Calculations on an O atom (bonded to 2 In and 1 Ga; 3.47 Å from the defect) at an O vacancy holding one H (charge -1; as H on metal; the missing O was bonded to 2 In and 1 Ga; nearest metals Ga at 1.5 Å, In at 1.7 Å, In at 2.3 Å, Ga at 3.8 Å and In at 3.9 Å) in amorphous In-Ga-Zn-O (In:Ga:Zn = 2:1:1) with r²SCAN (remark: such values missed their lab check; a learned potential made the glass; metals trap two of the electrons, and in HSE06 such forms are almost never as stable as charge +1) yield a quadrupole coupling C_Q of ¹⁷O of 5.34 MHz and a field-gradient asymmetry η of 0.52.

Calculations on Ca/Si co-substituted wurtzite AlN with cation-site fractions of 8.33% Ca and 8.33% Si ((0001) epitaxial film, biaxial strain of -1%, alloy modelled by one Al40Ca4Si4N48 SQS, spatially uniform P reversal passing through hexagonal BN-like layers) with LDA (remark: not checked against measurements) yield a switching barrier of 508.9 meV per formula unit, an energy of the reversed state relative to the start, with the dopants left in place of 1.5 meV per formula unit and a spontaneous polarization (half the charge switched along c) of 138.8 μC/cm².

With PBE0-D3(BJ) on r2SCAN+rVV10 geometries, we obtain for one H2O molecule in amorphous SiOCN with 11 at.% H (Si40O40N18C10H14 model) (most stable site in a single supercell, center 1.89 Å from the nearest unperturbed host atom, shortest guest–host distance d(O–H) = 1.82 Å) (remark: not checked against measurements; the glass is a bond-switching model; for the intact gas, which may also react with the glass) a solution energy (from the free gas, negative if bound) of -0.61 eV.

Calculations on the gas-phase reaction AlCpCl2 → AlCpCl + Cl with optB88-vdW//PBE0-D3(BJ) (remark: not checked against measurements) yield a reaction enthalpy at 298 K of 448.9 kJ/mol.